| Crystal | System | Theory | Remark | Result |
|---|---|---|---|---|
| amorphous Ga2O3 (a-Ga2O3) | Ga atom (with a share of the trapped electrons; neighbours O at 1.92, 1.94 and 1.97 Å; nearest metal Ga at 2.87 Å; 1.43 Å from the defect) at an O vacancy (charge 0; the missing O was bonded to 4 Ga; nearest metals Ga at 1.4 Å, Ga at 2.0 Å, Ga at 2.1 Å, Ga at 2.2 Å and Ga at 3.4 Å) | r2SCAN | not checked against measurements; a learned potential made the glass; with the core hole its sign may differ | initial-state contribution to the Ga 1s binding energy shift from the average over Ga atoms in the defect-free film -0.34 eV; defect-induced initial-state shift in the Ga 1s binding energy of the same atom -0.37 eV |
| potassium interstitial in amorphous TiSi2O6 | E_F − E_VBM = E_g/2 | r2SCAN+rVV10 on r2SCAN geometries | not checked against measurements; a learned potential made the glass | energetically favoured charge state 1 e |
| amorphous SiO2 with 4.1 OH per nm² | band of the symmetric C-H stretch of CH3 bonded to N (2 modes per cell) at the reacting site before the step O-H* + O-SiMe2(NMe2)* → (O)2SiMe2* + HNMe2 (earlier: SiMe2(NMe2)2 binds at O-H and loses NMe2 as HNMe2), 1.5 nm² cell | PBEsol | not checked against measurements; one small patch, and a learned potential made the glass | integrated IR absorption intensity per cell, polarised along the surface normal 14 km/mol |
| Si(110), with one H on each top Si atom | - | r2SCAN+rVV10 | a thin slab's edges, which may be those of its other face | E_V relative to E_vac -4.82 eV; conduction band edge energy on the absolute vacuum scale -3.59 eV |
| an N dangling bond (backed by two Si) near the interface of Si3N4 on Si(111) | 3.1 Å into the amorphous Si3N4 from interface 2 | TASK | one site in one model; one charge is only metastable; the same calculation in HSE06 missed its lab check | (0/-1) charge transition level above the Si VBM -1.00 eV |
| bare Ag(111) | ordered monolayer of the thiol C2H6S (R-SH → RS* + ½ H2, R = ethyl), 5.56 molecules per nm², 2 per cell | r2SCAN+rVV10 on rev-vdW-DF2 geometries | not checked against measurements; without the metal adatoms that real thiolates bind | energy of reaction per attached molecule starting from the unfunctionalised substrate and the gas (negative if downhill) -0.87 eV |
| conversion of Si(CH3)(OSiH3)3 and HF to SiF(CH3)(OSiH3)2 and SiH3(OH) in an aqueous medium | non-ionized species at 1 mol·L⁻¹ in pure water, solvent not modeled explicitly | DLPNO-CCSD(T)/CBS//B3LYP-D4 plus ωB97M-V/SMD solvation | checked against only a few measurements; the continuum hydrates HF too weakly | Gibbs free energy of reaction at 25 °C -29.7 kJ mol⁻¹ |
| zinc-blende boron nitride | Na at the B position (NaB), q = +1, S = 3/2, without phonon–carrier scattering, n_def = 1×10²⁰ cm⁻³ | HSE06 (partly with r2SCAN force constants) + T-matrix and Boltzmann transport | the same calculation in r2SCAN missed its lab check on dopants that give free carriers; the defect's scattering is probably a little low; leaves out scattering by the defect's spin or reorientation; from a small supercell, whose images affect the defect strongly | reduction in lattice thermal conductivity at 300 K 60 %; additional thermal resistivity at 300 K 1.7 m K/kW |